Computed values

Calculations on a Ga atom (bonded to 4 O; 3.33 Å from the defect) at interstitial H (charge -1; as H on metal; nearest metals Zn at 1.6 Å, Ga at 1.7 Å, Zn at 3.0 Å, Zn at 3.2 Å and Ga at 3.3 Å) in amorphous InGaZnO4 with HSE06 on r2SCAN geometries (remark: such values missed their lab check; a learned potential made the glass; usually not the lowest form at this charge) yield a NQCC C_Q for Ga-71 of 16.4 MHz.

With LDA on r2SCAN geometries, we obtain for slip by 1/6[11-2] on the (111) plane in GaN (F-43m) (in the glide set, beside an intrinsic fault, as in twinning) (remark: not checked against measurements) an unstable stacking-fault energy with the perfect crystal as zero, atoms relaxed only normal to the slip plane of 1875 mJ/m² and a γ at the end point of the slip curve, zero at the perfect crystal, atoms relaxed only perpendicular to the slip plane of -46.1 mJ/m².

Calculations on PtSiTi (Pnma) (r2SCAN structure, axes b < a < c) with LAK + Boltzmann transport with a constant mean free path (remark: not checked against measurements) yield a transverse orbital magnetoresistance Δρ/ρ at Bλ = 100 T nm (averaged over three axes) of 4.2 %, a transverse orbital magnetoresistance Δρ/ρ at Bλ = 1000 T nm (averaged over three axes) of 170 %, a longitudinal orbital MR ratio [ρ(B) − ρ(0)]/ρ(0) at Bℓ = 100 T nm, three-axis mean of 0.90 % and a longitudinal orbital MR ratio [ρ(B) − ρ(0)]/ρ(0) at Bℓ = 1000 T nm, three-axis mean of 18 %.

With LAK ΔSCF on r2SCAN geometries, we obtain for an Al atom (bonded to 8 Ti at 2.65 to 2.92 Å; in the electrode's outer plane) in a stack of amorphous HfO2 between Ti3AlC(001) electrodes (remark: atoms' shifts narrowly missed their lab check; one small model of the interface; the stack's own moments are left out) a Fermi-level-referenced Al 2p binding energy (calibrated with one measured line) of 71.74 eV.

With RPBE//rev-vdW-DF2, we obtain for the reaction Ru(tmm)(CO)3* → Ru(CO)3* + tmm* on Ru/Si-terminated CsCl-type RuSi(110) (tmm: trimethylenemethane) (remark: this method puts whole depositions too far uphill) a reaction energy relative to isolated adsorbed species, without coadsorbate interactions of -1.00 eV.

With hybrid DFT (HSE06), we obtain for the nitrogen-nitrogen pair (NO–NO) in beta-Ga2O3 (charge +1, spin 1/2, on the O site with 3 Ga at a mean 1.87 Å and the O site with 3 Ga at a mean 1.87 Å, about C2h symmetry, nucleus: Ga with 6 O at 1.91 to 2.12 Å, 4.35 Å from the atom with the most spin, mean of 4 alike) (remark: this charge is never the stable one; the isotropic part lacks core polarization) a principal value of A(⁶⁹Ga) closest to zero of -2.80 MHz, a middle principal value of A(⁶⁹Ga) by magnitude of -3.18 MHz and a gallium-69 hyperfine parameter along the principal axis of strongest coupling of -3.42 MHz.

Calculations on an unsupported 8-cation-layer (101) slab cleaved from ferroelectric o-HfO2 (Pca21) (polar axis c, in-plane lattice relaxed, with areas as cut, bare, faces named by its polarization as cut) with r2SCAN+rVV10 (remark: not checked against measurements; the film left that phase as it relaxed, and what it became depends on the search) yield an average Bader charge per cation in cation layer 7 from the P+ surface of 2.64 e and an average Bader charge per cation in cation layer 8 from the P+ surface of 2.58 e.

With rev-vdW-DF2, we obtain for cyclo[CH(SiH)CHCHCHCH]* -> (Cp)* + SiH* on Si-terminated Mo3Si(110) a d_TS(Si-C), breaking bond of 2.58 angstrom, an abs(ν_imag) at the TS, rigid slab of 74 cm⁻¹, a net QTAIM charge on the adsorbate in the transition state of -0.38 e and a zero-point energy correction to the forward activation energy of -0.04 eV.

With DFT (r2SCAN), we obtain for slip by 1/3[-12-10] on the (10-11) plane in Os (P63/mmc) (remark: not checked against measurements) a γ_us (normal relaxation only) of 2219 mJ/m², a normalised shear displacement at the peak of the γ-line, out-of-plane relaxation only of 0.5 and a peak restoring shear stress from the GSFE curve, normal-only relaxation of 29.93 GPa.

With rev-vdW-DF2, we obtain for a 5-atom Ag cluster on bare β-Si3N4(0001) (lowest form found, unreacted with the surface) (remark: the same calculation in r2SCAN+rVV10 missed its lab check; the surface is metastable, as it has a lower form; the flat form isn't level) an energy released per atom when isolated adatoms aggregate into the cluster (positive if exothermic) of 0.35 eV, an energy required to detach a single atom from the cluster onto the bare surface as an isolated adatom of 0.49 eV, an energy per metal atom referenced to the bulk phase of the metal of 0.36 eV, an E_b = (E_slab + n E_atom − E_cluster/slab)/n of 2.41 eV and an energy required to break up into separate 3- and 2-atom clusters on the surface of 0.45 eV.

With r2SCAN+rVV10, we obtain for CpH adsorbed on Ru(0001), with a quarter layer of O in hcp hollows (2×2) (coverage 0.99 per nm², intact) (remark: not checked against measurements; a bond of the surface opens) a ΔE_ads (negative means binding) of -1.49 eV.

Calculations on the gas-phase dissociation CuH2 → CuH + H with r2SCAN-D4//ωB97X-D3(BJ) (remark: not checked against measurements; the double hybrid and the other functionals disagree) yield a bond cleavage energy at 0 K of 1.61 eV.

With PBEsol with a finer k-mesh on r2SCAN+rVV10 geometries, we obtain for a wurtzite Al0.75Sc0.25N(0001) thin-film capacitor with its top and bottom Cu(111) electrodes shorted together (8 cation planes thick, ordered alloy with zigzag chains of the rarer cation, fcc Cu strained to fit the film, abrupt single-domain model) (remark: the same calculation in r2SCAN+rVV10 missed its lab check; includes any change in the interface's bonding) an n-type SBH difference between polarization states (away from minus toward the electrode) of -0.06 eV.

With r2SCAN+rVV10, we obtain for the reaction SiCl3* + H* → SiCl2* + HCl(g) (elimination from an adsorbed fragment; the group's Cl leaves with the other site's H) at neighbouring atoms of two dimers in one row (Si-SiCl3 and Si-H) on 2×1-reconstructed Si(001), otherwise H-terminated (2.36 nm² cell) a zero-point vibrational energy correction to the barrier height of -0.13 eV.

Calculations on an arsenic-on-oxygen substitution (AsO) in sinoite (N2OSi2) with DFT (r2SCAN) yield a distance between As and its nearest neighbor Si in the -1 charge state of 2.20 angstrom and an off-center displacement of As (charge state -1) of 1.02 angstrom.

With hybrid DFT (HSE06), we obtain for interstitial H near the interface of fully strained Si0.5Ge0.5 on Si(001) (7.4 Å into the Si0.5Ge0.5 from interface 1, bonded to 1 Ge + 1 Si at charge +1, bonded to 1 Si at charge -1) (remark: one site in one model; this method missed its lab check; includes rebonding) a configuration coordinate displacement ΔQ for the +1/-1 transition of 6.4 amu^½ Å.